Task: estimate the r2SCAN result for LaPtCu4 (P-6m2).
Answer: formation energy -0.38 eV/atom

Task: estimate the PET-OMAD-S (machine-learned potential) result for LaPt3B (P4mm).
Answer: formation energy -0.84 eV/atom

Q: What does PBEsol give for MgZnSe2 (Pna21)?
A: The average high-frequency dielectric constant is 5.839 and the zero-frequency electronic refractive index (directional average) is 2.416.

Q: What does r2SCAN give for Ba2Sr2InGa3Al4 (I4mm)?
A: The lowest zone-center optical phonon frequency (negative if imaginary) is 66.09 cm-1.

Task: estimate the HSE06 result for InTi3Ag2 (P4/mmm).
Answer: volume per atom 17.9 Å^3/atom

Task: estimate the r2SCAN result for ordered In0.25Al0.75Sb0.5As0.5 (P3m1).
Answer: lowest zone-center optical phonon frequency (negative if imaginary) 34.87 cm-1, isotropic average of the lattice thermal conductivity tensor at room temperature 15.79 W/m-K, κ_L (⊥ c, 300 K) 19.45 W/m-K, c-axis component of the lattice thermal conductivity tensor at room temperature 8.478 W/m-K and mean phonon thermal conductivity κ_ph at room temperature, excluding phonon-isotope scattering 15.91 W/m-K

Q: What does SevenNet-0 (machine-learned potential) give for LaFeGe3 (I4mm) (-2.25% biaxial strain in the (001) plane)?
A: The lowest zone-center optical phonon frequency (negative if imaginary) is 83.71 cm-1.

Task: estimate the HSE06 result for Rb2Mg3SiAs4 (C222).
Answer: calculated electronic band gap 1.69 eV